First-principles data

* NaCuSe [P63/mmc]: HSE06 hybrid DFT formation energy from the elements -0.78 eV atom⁻¹
* Y4ZnGe3 [P4/mmm]: PET-OMat-S (machine-learned potential) formation energy from the elements -0.60 eV atom⁻¹
* TaTiN2 [P31m]: HSE06 hybrid DFT formation energy from the elements -1.42 eV atom⁻¹
* Co3RuGeSi3 [R3]: optB86b-vdW (remark: doubtful: it includes the strain energy of another functional's geometry) formation energy from the elements -0.47 eV atom⁻¹